Computed values

| compound | symmetry | case | method | result | expt. |
|---|---|---|---|---|---|
| Ag₂Al₃Ba | No. 191 | - | DFT (r2SCAN) | calculated density 5.59 g cm⁻³; energy relative to competing phases 31 meV per atom; energy of cohesion 3.35 eV per atom; density of states at the Fermi energy 0.32 per eV per atom | - |
| BrEuO | No. 129 | - | DFT (r2SCAN) | calculated density 6.35 g cm⁻³; energy relative to competing phases -96 meV per atom; energy of cohesion 4.81 eV per atom; density of states at the Fermi energy 0.27 per eV per atom | density = 6.67 g/cm³ |
| CaInPd₂ | No. 194 | - | DFT (r2SCAN) | calculated density 7.40 g cm⁻³; energy relative to competing phases 9 meV per atom; energy of cohesion 3.89 eV per atom; density of states at the Fermi energy 0.41 per eV per atom | - |
| Bi₃₁CrO₃₂Se₁₆ | No. 35 | - | DFT (r2SCAN) | calculated density 9.27 g cm⁻³; energy relative to competing phases 27 meV per atom; energy of cohesion 3.63 eV per atom | - |
| argutite (GeO₂) | - | - | r2SCAN+U | calculated density 6.22 g cm⁻³; energy relative to competing phases -472 meV per atom | density = 6.2777 g/cm³ (rutile, 298 K, X-ray density) |
| Sc5As4Te | P63/mmc | - | r2SCAN+rVV10 | calculated density 5.10 g cm⁻³; energy relative to competing phases 4 meV per atom; energy of cohesion 5.18 eV per atom; density of states at the Fermi energy 0.26 per eV per atom | - |
| alpha-F₃Ga | - | non-spin-polarized | DFT (r2SCAN) | calculated density 4.57 g cm⁻³; energy of cohesion 4.27 eV per atom | F3Ga (R-3c): density = 4.47 g/cm³ (298 K), cohesive energy = 4.35 eV per atom (heats of formation) |
| Ca2Pd6P3 | P-62m | - | DFT (r2SCAN) | calculated density 7.12 g cm⁻³; energy relative to competing phases 14 meV per atom; energy of cohesion 4.40 eV per atom; density of states at the Fermi energy 0.24 per eV per atom | - |
| Li₆Mn₁₅O₃₂ | No. 12 | - | r2SCAN+U | calculated density 4.22 g cm⁻³; energy relative to competing phases 26 meV per atom | - |
| Ge₆Nb₁₀S | No. 162 | - | DFT (r2SCAN) | calculated density 8.30 g cm⁻³; energy of cohesion 5.95 eV per atom; density of states at the Fermi energy 0.458 per eV per atom | - |
| O₄SZn | No. 82 | - | r2SCAN+rVV10 | calculated density 3.15 g cm⁻³; energy relative to competing phases 44 meV per atom; energy of cohesion 4.23 eV per atom | O4SZn (Pnma): cohesive energy = 2389 kJ/mol, or 4.1267 eV per atom (enthalpy of atomisation at 298.15 K); O4SZn (zinkosite, Pnma): density = 3.883 g/cm³ (298 K) |
| Ag(C5H5N)(SCN) | P212121 | - | r2SCAN+D4 | calculated density 2.18 g cm⁻³; energy relative to competing phases 247 meV per atom | - |